First-principles data

Calculations on the Sn$_{Ge}$-H$_{i}$ complex in diamond-cubic germanium (at the measured lattice, charge 0, spin 1/2, about C3v symmetry, nucleus: Ge with 1 H at 1.64 Å, 3 Ge at 2.45 Å and 1 Sn at 2.84 Å, 2.84 Å from the atom with the most spin) with r2SCAN on HSE06 geometries (remark: this charge is never the stable one; sensitive to the k-mesh; rough, as it's sensitive to the k-mesh; the isotropic part lacks core polarization) yield a ⁷³Ge isotropic HF parameter a of 10.2 MHz and an anisotropic ⁷³Ge hyperfine coupling constant b (A∥ = a + 2b) of 1.62 MHz.
Calculations on S$_{O}$ in hexagonal germanium(IV) oxide (charge +1, spin 1/2, about C1 symmetry, nucleus: Ge with 3 O at 1.72 Å and 1 S at 2.26 Å, 2.26 Å from the atom with the most spin, mean of 2 alike) with DD-PBE0 on HSE06 geometries (remark: a lower, rearranged state exists; the isotropic part lacks core polarization) yield a ⁷³Ge isotropic HF parameter a of 9.53 MHz and an anisotropic ⁷³Ge hyperfine coupling constant b (A∥ = a + 2b) of 0.56 MHz.
With r2SCAN on HSE06 geometries, we obtain for the Ge$_{Y}$-Vac$_{O}$ complex in C-type yttrium sesquioxide (charge -2, spin 1/2, on the Y site with 6 O at a mean 2.28 Å, about C1 symmetry, nucleus: Ge with 1 O at 1.93 Å and 1 Y at 2.94 Å, part of the defect and with the most spin) (remark: the isotropic part lacks core polarization) a ⁷³Ge isotropic HF parameter a of -93.2 MHz and an anisotropic ⁷³Ge hyperfine coupling constant b (A∥ = a + 2b) of -30.3 MHz.
With PBEsol on HSE06 geometries, we obtain for Ge on Si's site next to Hf on Si's site in alpha-quartz SiO2 (P3221) (charge -1, spin 1/2, about C1 symmetry, nucleus: Ge with 4 O at 1.79 to 1.96 Å, part of the defect and with the most spin) (remark: a lower, rearranged state exists; the isotropic part lacks core polarization) a ⁷³Ge isotropic HF parameter a of -739 MHz and an anisotropic ⁷³Ge hyperfine coupling constant b (A∥ = a + 2b) of -14.5 MHz.
With r2SCAN on HSE06 geometries, we obtain for Au$_{Si}$ in zinc-blende Si$_{0.5}$Ge$_{0.5}$ (F$\bar{4}$3m, #216) (an ordered alloy, charge 0, spin 1/2, about Cs symmetry, nucleus: Ge with 3 Si at 2.35 to 2.43 Å and 1 Au at 2.47 Å, 3.9 Å from the atom with the most spin) (remark: not the lowest state that a search found; the ground state is unsure; sensitive to the k-mesh; rough, as it's sensitive to the k-mesh; the isotropic part lacks core polarization) a ⁷³Ge isotropic HF parameter a of 21.5 MHz and an anisotropic ⁷³Ge hyperfine coupling constant b (A∥ = a + 2b) of 4.77 MHz.
Calculations on F on O's site next to Ge on Al's site in alpha-Al2O3 (R-3c) (charge -1, spin 1/2, about C1 symmetry, nucleus: Ge with 2 O at 1.94 to 1.95 Å, part of the defect and with the most spin) with DD-PBE0 on HSE06 geometries (remark: this charge is never the stable one; the isotropic part lacks core polarization) yield a ⁷³Ge isotropic HF parameter a of -3.06 MHz and an anisotropic ⁷³Ge hyperfine coupling constant b (A∥ = a + 2b) of -45.4 MHz.
Calculations on the Ge$_{Al}$-Zn$_{Al}$ complex in w-aluminium nitride (charge -1, spin 1/2, about C1 symmetry, nucleus: Ge with 4 N at 1.90 to 2.00 Å, part of the defect and with the most spin) with HSE06 (remark: this charge is never the stable one; the isotropic part lacks core polarization) yield a ⁷³Ge isotropic HF parameter a of -516 MHz and an anisotropic ⁷³Ge hyperfine coupling constant b (A∥ = a + 2b) of -9.25 MHz.
Calculations on the Ge$_{La}$-N$_{O}$ complex in A-lanthanum sesquioxide (charge +1, spin 1/2, on the O site with 4 La at a mean 2.39 Å, about C1 symmetry, nucleus: Ge with 3 O at 1.78 to 1.82 Å and 1 N at 1.83 Å, part of the defect, 1.83 Å from the atom with the most spin) with HSE06 (remark: this charge is never the stable one; the isotropic part lacks core polarization) yield a ⁷³Ge isotropic HF parameter a of 23.3 MHz and an anisotropic ⁷³Ge hyperfine coupling constant b (A∥ = a + 2b) of -0.61 MHz.